Crystal & Case & Functional & Remark & Energy of the heaped or upright form less the flat-lying form [eV] \\
\hline
4-atom Ag cluster on bare distorted cubic TaN(100) & unreacted with the surface & PBEsol & the same calculation in r2SCAN+rVV10 missed its lab check; a soft, vacancy-free slab, unlike the real crystal & 0.58 \\
cluster of 5 Ag atoms on Cu(111) & unreacted with the surface & r²SCAN+rVV10 & this method missed its lab check & 0.54 \\
2-atom Pt cluster on TiN(111) capped by 1 ML NH occupying the N sites of the following layer & unreacted with the surface & r²SCAN+rVV10 & this method missed its lab check; rests on an intact structure that is metastable against reacting with the surface; an idealized termination & -0.65 \\
Ir cluster (n = 2) deposited on α-cristobalite SiO$_{2}$(101) with 4.9 Q³ (single) silanols per nm² & unreacted with the surface & HSE06+D3(BJ)//r²SCAN+rVV10 & the same calculation in r2SCAN+rVV10 missed its lab check; rests on an intact structure that is metastable against reacting with the surface; the flat form isn't level & -0.25 \\
Ru_6/ML-MoS$_{2}$ (ML = monolayer) & unreacted with the surface & HSE06+D3(BJ)//r²SCAN+rVV10 & the same calculation in r2SCAN+rVV10 missed its lab check; the program warned about an electronic state; its magnetic state differs between methods; the flat form isn't level & -1.77 \\
Ir_2/ML-MoSe$_{2}$ (ML = monolayer) & unreacted with the surface & HSE06+D3(BJ)//r²SCAN+rVV10 & the same calculation in r2SCAN+rVV10 missed its lab check; rests on an intact structure that is metastable against reacting with the surface; the flat form isn't level & 0.08 \\
Ta_4/ML-WS$_{2}$ (ML = monolayer) & unreacted with the surface & rev-vdW-DF2 & the same calculation in r2SCAN+rVV10 missed its lab check; rests on an intact structure that is metastable against reacting with the surface & -1.30 \\
supported Rh_6 cluster on bare β-phase Si$_{3}$N$_{4}$(0001) & unreacted with the surface & r²SCAN+rVV10 & this method missed its lab check; a larger cell may hold a lower, longer shape; rests on an intact structure that is metastable against reacting with the surface; the program warned about an electronic state; the surface is metastable, as it has a lower form & 1.16 \\